Simulation summary

GGA-PBE predicts that a rutile titanium dioxide(100) slab (thickness t = 11.6 Å) has an average nearest-neighbor distance of 1.885 Å, a vertical distance between the film's topmost and bottommost nuclei of 11.21 Å and a minimum atomic pair distance r_min of 1.846 Å.

PBE+D3(BJ) gives a 2D sheet of trigonal Pt2 S2 Se1 Te1 [P3m1] (2 ML) an average nearest-neighbor distance of 2.496 Å, a vertical distance between the top and bottom atoms of 17.25 Å and an average interlayer spacing of 9.636 Å.

GGA-PBE predicts that a zinc blende gallium antimonide(110) slab (thickness t = 13.2 Å) has an average nearest-neighbor distance of 2.678 Å, a vertical distance between the film's topmost and bottommost nuclei of 11.53 Å and a minimum atomic pair distance r_min of 2.662 Å.

GGA-PBEsol predicts that a 2D sheet of S5 Se1 Zr3 has an average nearest-neighbor distance of 2.562 Å, a vertical distance between the top and bottom atoms of 3.071 Å, a lattice constant a of 6.321 Å, an average distance d_avg from Se to the 3 nearest atoms of 2.685 Å and an average distance d_avg from S to the 3 nearest atoms of 2.548 Å.

GGA-PBE predicts that a monoclinic Mo1 Si4 W1(100) slab [C2/m] (thickness t = 11.8 Å) has an average nearest-neighbor distance of 2.569 Å, a vertical distance between the film's topmost and bottommost nuclei of 10.32 Å and a minimum atomic pair distance r_min of 2.532 Å.

GGA-PBEsol predicts that a tetragonal Ag1 Al2 Co1(110) slab [P4mm] (thickness t = 4.5 Å) has an average nearest-neighbor distance of 2.449 Å, a vertical distance between the film's topmost and bottommost nuclei of 2.500 Å and a minimum atomic pair distance r_min of 2.349 Å.

GGA-PBE predicts that an orthorhombic Ni1 Si2 Zr1(100) slab [Pmn21] (thickness t = 9.7 Å) has an average nearest-neighbor distance of 2.441 Å, a vertical distance between the film's topmost and bottommost nuclei of 8.031 Å and a minimum atomic pair distance r_min of 2.300 Å.

GGA-PBEsol predicts that a trigonal C3 Ge1 Si3 Sn1(11-20) slab [P3m1] (thickness t = 5.0 Å) has an average nearest-neighbor distance of 1.909 Å, a vertical distance between the film's topmost and bottommost nuclei of 4.752 Å and a minimum atomic pair distance r_min of 1.577 Å.

GGA-PBE predicts that a 2D sheet of Ge4 H1 (F-terminated in place of the outermost H) has an average nearest-neighbor distance of 2.198 Å, a vertical distance between the top and bottom atoms of 14.27 Å and a nearest-neighbour distance from a substitution site to the rest of the slab of 1.772 Å.

GGA-PBEsol predicts that a hcp palladium(10-10) slab (thickness t = 9.4 Å) has an average nearest-neighbor distance of 2.657 Å, a vertical distance between the film's topmost and bottommost nuclei of 6.953 Å and a minimum atomic pair distance r_min of 2.657 Å.

GGA-PBE gives a hexagonal C1 Ge1 Pb2(10-10) slab [P63mc] (thickness t = 3.6 Å) an average nearest-neighbor distance of 2.365 Å, a vertical distance between the film's topmost and bottommost nuclei of 3.313 Å and a minimum atomic pair distance r_min of 2.184 Å.

GGA-PBE predicts that an orthorhombic Al2 As3 In1(010) slab [Imm2] (thickness t = 18.7 Å) has an average nearest-neighbor distance of 2.498 Å, a vertical distance between the film's topmost and bottommost nuclei of 17.30 Å and a minimum atomic pair distance r_min of 2.444 Å.

GGA-PBE predicts that a monoclinic Hf1 S4 Ti1(010) slab [Pc] (thickness t = 17.9 Å) has an average nearest-neighbor distance of 2.417 Å, a vertical distance between the film's topmost and bottommost nuclei of 17.04 Å and a minimum atomic pair distance r_min of 2.255 Å.

GGA-PBE gives a rhombohedral Al1 Ga1 P1 Sb1(11-20) slab [R3m] (thickness t = 4.1 Å) an average nearest-neighbor distance of 2.400 Å, a vertical distance between the film's topmost and bottommost nuclei of 3.013 Å and a minimum atomic pair distance r_min of 2.310 Å.

PBE+D3(BJ) gives a 2D sheet of rhombohedral Cd1 S3 Sn1 [R3m] (1 monolayer) an average nearest-neighbor distance of 2.554 Å, a vertical distance between the top and bottom atoms of 6.197 Å and a lattice constant a of 3.820 Å.

PBE+D3(BJ) predicts that a 2D sheet of rhombohedral aluminum antimonide [R-3m] (2 ML) has an average nearest-neighbor distance of 2.795 Å, a vertical distance between the top and bottom atoms of 15.40 Å and an average interlayer spacing of 9.238 Å.